Relaxed structures from a DFT study of W on Hf's site near the interface of amorphous HfO2 on amorphous SiO2

They can include metastable forms and reference structures, such as a clean host or a free molecule. Learned potentials proposed many of the starting structures, and made any amorphous part.

A periodic cell (Hf39O150Si35W, charge -4), relaxed in HSE06:
225
Lattice="11 0 0 0 11 0 0 0 24.3671" pbc="T T T"
O 7.154 3.962 0.019
W 3.845 10.777 0.121
Si 8.034 2.551 0.158
O 1.255 3.405 0.519
O 0.62 9.017 0.461
O 7.101 1.463 0.933
O 9.388 2.957 0.95
Hf 10.669 4.817 1.139
O 8.878 5.986 1.112
Hf 4.286 7.548 1.194
O 6.29 6.8 1.398
O 8.702 8.729 1.456
O 5.101 9.472 1.505
Hf 0.061 10.64 1.522
O 2.056 0.183 1.56
Hf 7.279 10.331 1.557
O 4.337 1.107 1.653
O 9.145 0.278 1.94
Hf 2.464 2.197 1.918
Hf 7.393 5.344 2.38
O 0.639 6.02 2.396
O 4.186 3.4 2.465
O 2.835 8.781 2.499
O 3.355 6.485 2.599
O 0.297 1.53 2.824
Hf 5.769 2.132 2.825
O 7.406 3.3 2.805
Hf 3.717 10.51 2.862
O 6.041 0.148 3.026
Hf 9.344 2.154 3.014
O 9.827 4.295 2.997
O 0.035 9.081 2.995
O 1.751 3.637 3.395
Hf 9.21 8.246 3.388
O 7.522 9.342 3.445
Hf 1.54 7.634 3.465
Hf 3.714 4.915 3.729
O 5.757 5.271 3.662
O 2.82 1.216 3.822
O 7.988 6.564 3.885
O 8.391 0.898 4.338
Hf 0.215 4.895 4.401
O 10.61 6.982 4.51
O 5.581 1.746 4.82
O 2.024 5.94 4.781
O 4.391 9.956 4.773
Hf 6.386 10.2 4.838
Hf 1.286 2.033 4.855
O 10.2 2.822 4.932
O 2.035 8.659 5.213
O 9.346 9.003 5.338
Hf 6.49 6.211 5.359
O 6.046 8.229 5.404
O 0.282 0.293 5.514
O 3.896 3.861 5.465
O 4.402 6.314 5.585
Hf 9.239 0.102 5.932
O 1.315 3.821 5.892
O 7.381 4.452 5.919
Hf 4.037 8.352 6.121
O 10.116 5.267 6.207
Hf 4.499 2.176 6.385
Hf 9.851 7.285 6.403
Hf 8.984 3.56 6.516
O 2.499 1.574 6.559
O 7.33 10.545 6.603
Hf 2.729 5.138 6.66
Hf 1.068 9.853 6.717
O 8.544 1.665 7.04
O 7.945 6.825 6.973
O 0.499 7.947 7.339
O 2.928 9.779 7.307
O 4.987 0.444 7.426
O 3.17 6.995 7.589
O 10.006 10.121 7.607
O 6.008 2.727 7.716
O 5.086 8.669 7.885
O 3.442 3.607 8.009
Hf 6.904 0.838 8.129
O 0.044 2.907 8.111
O 1.259 5.448 8.127
O 5.607 5.641 8.325
Hf 1.823 2.072 8.419
O 1.077 0.197 8.452
O 8.802 4.122 8.486
Hf 7.677 5.9 8.784
Hf 4.059 10.342 8.907
Hf 1.727 7.311 9.002
Hf 5.147 3.818 9.242
Hf 10.793 4.544 9.216
O 9.648 6.416 9.226
Hf 4.829 7.33 9.314
O 3.408 1.269 9.509
O 6.16 10.366 9.51
Hf 10.353 10.554 9.53
O 8.458 1.003 9.559
O 3.183 8.618 9.671
O 6.903 7.454 9.797
O 0.446 8.792 9.822
O 3.374 6.068 10.069
O 5.972 2.082 10.184
O 6.921 4.468 10.157
O 1.401 3.482 10.316
Hf 8.016 2.763 10.505
O 9.042 9.183 10.536
O 0.833 6.114 10.59
O 10.989 0.858 10.865
O 9.838 3.607 10.896
Hf 10.266 7.52 10.908
Hf 7.07 9.27 10.886
O 4.013 3.68 11.003
O 5.138 8.31 11.297
O 3.977 10.609 11.304
Hf 4.256 1.668 11.408
Hf 2.486 4.993 11.463
Hf 0.276 2.505 11.798
O 8.924 6.528 12.065
Si 4.2 9.291 12.189
O 7.26 10.739 12.173
O 2.399 1.867 12.351
O 7.95 2.248 12.392
O 0.255 7.901 12.579
Si 7.023 1.079 13.025
O 5.477 1.544 12.961
O 0.933 4.261 12.98
O 7.229 8.155 13.047
O 2.909 8.673 12.957
O 3.401 5.816 13.062
Si 8.355 7.033 13.449
O 5.156 9.692 13.472
O 0.283 1.791 13.7
Si 1.823 1.386 13.807
O 1.972 10.819 14
Si 0.015 7.596 14.117
Si 6.117 8.623 14.175
O 9.571 4.111 14.333
O 7.672 5.876 14.345
Si 2.304 9.305 14.329
Si 0.168 4.53 14.399
Si 4.271 5.987 14.383
O 5.299 7.261 14.432
O 9.426 7.81 14.4
O 7.49 0.808 14.567
O 5.057 4.58 14.636
O 0.351 6.112 14.622
O 2.73 2.138 14.899
O 0.99 8.593 14.926
Si 8.376 4.73 15.243
O 6.991 9.325 15.355
O 3.393 9.276 15.524
O 7.187 3.777 15.836
O 0.685 3.873 15.784
O 3.423 6.223 15.762
Si 7.647 10.784 15.778
Si 5.566 3.877 16.002
O 4.889 2.427 16.288
O 9.188 10.815 16.336
Si 3.338 1.971 16.375
O 9.155 5.384 16.496
O 0.257 1.445 16.795
O 3.043 0.483 16.889
Si 3.346 9.914 17
O 6.816 0.267 17.073
Si 0.85 2.946 17.082
O 5.021 4.785 17.248
Si 4.148 6.163 17.21
O 2.447 2.897 17.365
O 5.235 7.332 17.45
Si 10 0.66 17.469
O 4.751 9.849 17.702
O 2.342 9.037 17.894
Si 8.882 5.721 18.042
O 9.112 1.839 18.168
O 7.518 6.502 18.153
Si 6.152 10.358 18.216
O 3.023 6.434 18.333
O 0.115 3.477 18.429
O 6.993 9.004 18.497
O 10.081 6.609 18.612
Si 6.38 7.509 18.586
O 10.503 10.714 18.68
O 8.677 4.342 18.838
Si 2.574 7.864 19.001
Si 9.656 3.093 19.05
O 5.943 0.196 19.552
O 1.182 7.627 19.689
Si 10.65 7.317 19.945
O 5.87 7.138 20.058
O 3.635 8.39 20.084
O 9.906 8.716 20.24
Si 9.947 10.321 20.172
O 8.441 10.846 20.286
O 9.663 2.814 20.644
Si 7.023 0.487 20.716
O 7.182 2.09 20.73
Si 4.699 7.655 21.087
O 10.521 6.328 21.196
O 10.85 10.994 21.319
Si 8.319 2.855 21.574
O 3.922 6.363 21.669
O 7.792 4.34 21.848
O 5.307 8.681 22.126
O 6.552 10.946 22.104
O 1.141 2.019 22.436
Si 0.613 0.485 22.678
O 2.654 4.217 22.734
O 5.229 4.345 22.666
Si 10.78 6.84 22.735
O 1.141 7.757 22.65
Si 3.898 5.269 22.878
O 1.86 10.39 22.853
O 8.487 2.132 23.009
Si 6.74 4.79 23.003
O 6.879 6.351 23.138
Si 5.638 10.03 23.131
O 9.5 7.706 23.151
Si 2.022 2.919 23.48
Si 1.667 8.924 23.647
O 10.97 5.582 23.7
O 10.781 0.44 24.03
O 6.972 9.358 24.045
O 3.066 1.895 24.153
O 3.188 8.697 24.163
O 3.916 6.041 24.271
Hf 7.956 7.539 24.335

A periodic cell (Hf79O300Si70W, charge +2), relaxed in HSE06:
450
Lattice="11 11 0 -11 11 0 0 0 24.3671" pbc="T T T"
Si -2.82 13.191 0.047
W 3.431 10.986 0.132
O 6.982 14.584 0.08
Hf -3.141 7.258 0.191
Si 8.049 13.368 0.192
Hf -3.077 18.252 0.2
Hf -7.759 10.714 0.287
O 1.161 3.295 0.512
O 0.856 19.552 0.513
O -3.734 12.004 0.6
O 1.245 14.311 0.614
Hf 4.383 6.981 0.786
Hf -6.761 7.538 0.898
O 7.147 12.228 0.974
O -1.58 13.702 0.961
O -1.666 2.821 1.099
Hf -0.453 4.638 1.101
O 1.096 8.642 1.072
Hf -0.47 15.656 1.128
O -4.874 7.998 1.22
Hf -0.169 21.153 1.207
O 6.216 7.519 1.259
O 3.921 9.609 1.263
O -2.1 8.598 1.419
O -9.512 11.243 1.355
O -2.333 16.703 1.381
O -2.018 19.697 1.428
O -2.366 5.761 1.507
Hf -3.716 10.047 1.458
O 1.943 11.241 1.484
Hf 7.485 10.231 1.62
Hf -0.027 10.571 1.61
O 4.132 12.145 1.584
O -7.608 9.251 1.865
O -7.083 11.841 1.913
O 9.261 11.188 2.026
O -1.942 11.075 2.079
Hf -8.76 13.179 2.097
Hf 2.326 13.255 2.135
O 0.557 5.907 2.231
O 0.568 16.855 2.326
O 3.318 6.621 2.388
O -6.815 14.281 2.482
O 3.38 17.686 2.51
O 4.149 14.418 2.596
O 5.826 10.893 2.846
Hf -5.407 12.905 2.827
Hf 5.714 13.03 2.751
O -3.633 13.887 2.765
O -5.191 10.82 2.923
O 0.18 12.298 2.85
Hf 1.425 7.672 3.002
O 7.437 14.024 3.003
O 0.174 20.038 2.966
O 0.331 1.843 3.107
O 0.026 9.257 3.137
Hf -1.776 12.863 3.126
Hf -3.232 15.886 3.112
Hf -1.667 1.958 3.162
O 1.908 3.866 3.246
O -1.257 15.08 3.165
O -1.16 4.147 3.261
Hf -3.076 4.99 3.304
O -3.562 9.146 3.334
Hf 3.684 10.48 3.254
Hf 1.585 18.57 3.286
Hf -1.777 8.332 3.439
O 7.562 9.261 3.387
O 1.438 14.44 3.429
Hf -7.362 10.432 3.513
O -5.145 16.373 3.526
Hf -1.687 19.284 3.519
Hf 3.77 4.966 3.625
O -5.006 5.496 3.68
Hf 4.026 16.157 3.749
O 2.735 8.874 3.917
O 2.682 12.125 3.883
O -8.436 12.065 3.976
O -2.807 17.653 4.101
Hf 0.433 5.032 4.297
O -0.153 7.121 4.332
O 8.212 11.622 4.34
Hf 0.3 15.946 4.349
O -2.695 6.706 4.391
O -2.862 11.634 4.384
O -8.293 8.751 4.481
O -0.157 18.057 4.486
O 2.128 16.95 4.619
O 2.155 6.083 4.669
O -5.623 12.738 4.736
O 5.477 12.682 4.677
Hf 6.556 10.268 4.845
Hf -4.377 10.125 4.884
O 4.536 10.194 5.038
Hf 1.158 12.956 5.034
Hf 1.109 1.91 5.11
O -0.989 13.334 5.124
O -1.019 2.287 5.247
O -6.365 10.185 5.207
O 3.852 14.874 5.322
O -3.403 15.403 5.275
O 3.898 3.941 5.375
O 6.127 8.295 5.387
O -1.785 9.122 5.358
Hf -4.478 17.32 5.45
O -1.691 19.993 5.418
O -3.323 4.453 5.495
O -4.891 8.189 5.509
O 4.496 6.382 5.554
O 4.455 17.294 5.569
O 1.276 3.847 5.731
O 0.293 11.171 5.713
Hf -4.455 6.244 5.776
O -10.722 11.144 5.776
O 1.245 14.853 5.825
O -0.785 5.317 6.014
O -0.884 16.255 6.03
Hf 4.14 8.418 6.128
Hf -1.806 11.309 6.087
Hf 9.17 11.355 6.121
Hf -1.164 7.307 6.203
Hf -6.906 8.396 6.171
Hf 4.45 13.212 6.343
Hf -6.558 13.267 6.446
Hf -1.142 18.258 6.377
Hf -2.039 14.617 6.51
Hf -1.859 3.638 6.626
Hf 2.753 5.208 6.588
O 2.433 12.647 6.626
Hf 2.724 16.151 6.597
O -3.716 10.661 6.718
O 7.266 10.704 6.667
O -8.559 12.657 6.708
O -3.05 17.707 6.958
O -2.921 6.816 7.09
O 0.469 8.05 7.114
O -2.619 12.82 7.142
O 0.518 19.044 7.15
O 8.362 12.861 7.184
O 2.782 9.731 7.256
Hf 0.825 10.086 7.279
O -8.242 9.739 7.393
Hf 0.797 21.076 7.372
O 3.164 7.045 7.457
O 4.893 11.559 7.487
O 3.174 18.011 7.468
O -6.11 11.589 7.567
O 5.892 13.906 7.594
O -5.056 13.911 7.665
O 5.084 8.755 7.838
O -1.192 10.356 7.79
O 9.761 10.362 7.821
O -5.936 8.775 7.918
O 3.417 14.696 7.938
O 0.025 3.097 8.012
O 3.434 3.716 7.969
O 1.266 5.518 8.025
O -5.141 5.803 8.049
O 0.019 14.022 8.029
O 1.236 16.519 7.988
O 5.756 5.76 8.215
Hf -4.223 11.987 8.256
Hf 6.748 12.035 8.253
O -2.211 15.28 8.407
O -2.187 4.272 8.524
Hf 1.834 13.262 8.532
Hf 1.839 2.278 8.583
O 0.931 11.456 8.735
Hf 1.669 7.413 8.802
O -10.146 11.517 8.783
Hf 1.705 18.409 8.811
Hf 4.019 10.363 8.923
Hf -3.265 17.031 8.907
Hf -3.19 6.07 8.978
Hf -6.967 10.368 8.987
O -1.217 17.57 9.047
Hf 5.111 15.035 9.241
Hf -0.208 15.631 9.176
Hf -0.158 4.666 9.274
O -1.19 6.522 9.26
Hf 4.882 7.381 9.321
Hf -5.899 15.04 9.314
Hf -6.092 7.396 9.353
O 3.368 12.284 9.495
O 0.44 19.965 9.539
O 3.173 8.543 9.61
O 0.426 8.951 9.563
O -4.897 10.463 9.606
O 6.068 10.472 9.567
O -7.658 12.304 9.558
O 6.926 7.64 9.747
O -7.806 8.504 9.688
O -2.571 12.14 9.665
O 8.419 12.175 9.665
O -4.065 7.628 9.816
Hf -0.905 10.839 9.76
Hf 10.049 10.888 9.797
O 3.791 16.807 9.909
O 3.765 5.836 9.989
O 5.981 13.241 10.034
O -5.042 13.218 10.124
O -4.141 4.669 10.195
O -4.087 15.622 10.21
O 1.393 3.568 10.308
O 1.39 14.559 10.257
O 1.03 17.261 10.444
O 1.066 6.289 10.507
O 9.05 9.294 10.629
Hf -3.044 13.898 10.646
Hf 7.983 13.968 10.594
O -1.929 9.304 10.668
Hf -0.626 18.685 10.796
O -1.15 3.746 10.918
Hf -0.586 7.706 10.9
O -1.172 14.72 10.853
Hf -3.943 9.37 11.015
Hf 7.032 9.36 10.97
O 3.989 14.655 10.994
O -7.004 14.677 11.088
O -0.223 0.952 11.237
O -0.168 11.944 11.162
O 5.103 8.346 11.258
O -5.878 8.354 11.302
O -7.074 10.611 11.295
O 3.908 10.6 11.275
Hf 4.199 12.676 11.399
Hf 2.597 16.083 11.443
Hf 2.612 5.115 11.531
Hf -6.784 12.691 11.459
O -2.08 17.606 11.724
Hf 0.281 2.67 11.941
O -2.032 6.657 11.869
Hf 0.279 13.67 11.874
Si -6.824 9.315 12.228
Si 4.186 9.312 12.208
O -3.669 10.882 12.209
O 7.353 10.884 12.151
O 2.386 12.928 12.347
O -8.63 12.921 12.379
O 7.859 13.443 12.436
O -3.123 13.415 12.506
O 0.309 18.85 12.489
O 0.354 7.925 12.584
O 7.233 8.147 12.89
O 5.453 12.56 12.889
O 1.036 15.412 12.914
O 1.066 4.411 12.993
O -3.759 8.188 12.969
O -8.123 8.731 12.983
O 2.922 8.711 13.004
Si 7.016 12.186 13.038
O -5.545 12.564 12.975
O 3.514 16.9 12.999
O 3.524 5.955 13.079
Si -3.984 12.171 13.119
Si -2.647 17.963 13.173
Si -2.611 7.048 13.301
O 5.245 9.707 13.404
O -5.803 9.711 13.457
O 0.348 2.043 13.842
O 1.738 10.826 13.794
Si 1.825 12.409 13.815
O 0.349 13.033 13.779
O -9.164 10.881 13.938
Si -9.161 12.461 13.878
O -3.321 16.741 13.974
Si 0.012 18.581 14.042
O -3.264 5.834 14.127
Si 0.036 7.633 14.129
Si 6.233 8.661 14.127
Si -4.824 8.649 14.167
O -1.599 18.679 14.178
O -1.301 4.174 14.317
O -1.567 7.806 14.282
Si -8.809 9.384 14.318
Si 2.211 9.4 14.307
O -1.316 15.182 14.306
Si 4.369 6.071 14.447
Si 0.281 15.584 14.391
Si 4.343 17.022 14.376
Si 0.287 4.601 14.459
O -5.622 7.29 14.451
O 5.438 7.319 14.505
O -3.51 11.869 14.636
O 7.463 11.925 14.567
O 5.095 15.595 14.592
O 0.455 17.163 14.632
O 0.431 6.185 14.661
O -5.937 15.615 14.652
O 0.85 19.682 14.85
O 2.858 12.9 14.929
O -8.154 13.088 14.945
O 0.938 8.668 14.957
Si -2.618 15.782 15.086
Si -2.558 4.793 15.156
O 7.207 9.38 15.196
O -3.893 9.338 15.295
O -7.751 9.357 15.52
O 3.293 9.506 15.48
Si 7.835 10.834 15.674
O -3.757 14.804 15.724
O 0.83 14.89 15.733
O 3.484 17.253 15.747
O -3.731 3.839 15.762
O 3.547 6.334 15.837
Si -3.212 10.769 15.762
O 0.805 3.996 15.86
Si 5.649 14.892 15.95
Si -5.369 14.88 15.985
O 9.412 10.956 16.071
O -1.626 10.791 16.181
O 5.037 13.411 16.221
O -6.001 13.414 16.293
O -2.019 16.635 16.323
O -1.854 5.55 16.397
Si 3.506 12.93 16.407
Si -7.557 12.979 16.439
O 0.434 1.532 16.763
O 0.458 12.398 16.758
Si -7.618 9.943 17.006
Si 3.501 9.95 17.003
O -7.884 11.524 17.036
Si 1.021 13.93 17.005
Si 0.988 3.026 17.134
O 7.16 11.165 17.092
O -3.912 11.156 17.155
O 3.265 11.529 17.153
O 5.078 15.77 17.205
Si 4.185 17.133 17.209
Si 4.224 6.137 17.302
O 5.045 9.767 17.294
Si -0.858 11.632 17.344
Si 10.148 11.714 17.314
O 2.61 13.948 17.292
O -5.888 15.774 17.255
O 2.589 2.98 17.388
O -6.093 9.824 17.395
O -5.73 7.286 17.536
O 5.303 7.265 17.717
O -1.779 12.836 17.944
Si -2.058 16.756 17.923
Si -2.031 5.777 17.977
O 2.648 9.04 18.013
O -8.514 9.055 18.006
O -1.742 1.845 18.097
Si 6.29 10.297 18.104
O -3.372 6.564 18.233
Si -4.816 10.317 18.168
O 0.258 14.464 18.332
O 3.05 17.398 18.334
O 3.062 6.379 18.413
O 10.592 10.63 18.442
O -3.34 17.515 18.43
O -0.752 17.53 18.443
O 0.233 3.476 18.507
O -0.802 6.638 18.554
O -2.216 15.304 18.601
O -2.213 4.365 18.72
Si -4.599 7.44 18.674
O -4.116 8.977 18.732
O 7.005 8.978 18.707
O -0.505 10.721 18.656
Si 6.467 7.462 18.808
Si -1.231 14.077 18.812
Si -1.275 3.103 19.011
Si 2.624 18.813 19.037
Si 2.682 7.824 19.081
O 5.978 11.249 19.364
O -5.155 11.28 19.421
O 1.245 7.724 19.735
O 1.226 18.573 19.746
Si -0.331 18.245 19.824
Si -0.287 7.343 19.903
Si 10.016 10.247 19.906
O 8.575 10.94 20.044
O -5.099 6.942 20.134
Si -1.147 10.316 20.094
O -1.106 19.65 20.051
O -7.315 8.281 20.183
O -2.68 10.792 20.183
O 5.994 7.068 20.311
O 3.695 8.222 20.295
O -1.072 8.722 20.251
O -1.257 13.714 20.408
Si 7.107 11.376 20.504
O -1.448 2.824 20.617
Si -4.078 11.465 20.59
O -3.807 13.034 20.841
O 7.103 12.908 20.969
O -0.436 6.308 21.141
Si -6.274 7.46 21.112
O -0.661 17.251 21.07
O -0.029 21.856 21.073
Si 4.715 7.401 21.238
O -0.436 11.093 21.357
Si -2.51 13.772 21.392
Si -2.716 2.784 21.629
O 6.745 10.361 21.686
O 3.907 17.224 21.746
O 3.973 6.089 21.807
O -2.938 15.232 21.844
O -3.34 4.23 21.997
O -4.645 10.868 21.953
O -5.604 8.423 22.243
O -5.597 15.022 22.321
O 5.244 8.331 22.495
O 0.948 18.517 22.528
O 0.943 1.778 22.616
Si -10.596 11.238 22.567
O 0.592 13.19 22.63
Si -0.463 17.65 22.635
O 2.692 3.875 22.669
Si -0.519 6.717 22.702
Si -0.461 11.958 22.705
O 2.48 15.125 22.733
O 5.069 15.099 22.741
Si 4.042 4.789 22.785
O -2.007 12.863 22.811
O 0.582 7.909 22.921
Si 6.029 9.685 22.903
Si -4.158 15.48 22.903
Si 3.796 16.096 22.901
O -1.954 7.297 23.033
Si -4.928 9.69 22.99
O -9.283 10.227 22.959
O 8.619 13.062 23.066
Si -4.432 4.519 23.17
O -1.668 18.543 23.181
O 4.91 10.777 23.448
O -4.099 16.984 23.398
Si 1.925 2.717 23.511
O 2.233 9.993 23.524
Si 1.781 13.886 23.47
Si 1.609 19.602 23.471
O -0.275 5.468 23.721
O -4.423 6.03 23.655
O 10.378 10.838 23.723
O -0.299 16.396 23.677
O -7.815 8.54 23.805
O -3.593 9.288 23.815
O 2.858 12.693 23.823
O 2.987 7.587 23.93
Si 1.676 8.459 23.932
O -0.405 11.123 24.042
O 7.069 9.413 24.107
O -3.785 14.427 24.093
O -5.855 10.301 24.178
O -7.99 12.74 24.206
O 4.289 5.212 24.328
O 3.786 16.836 24.325
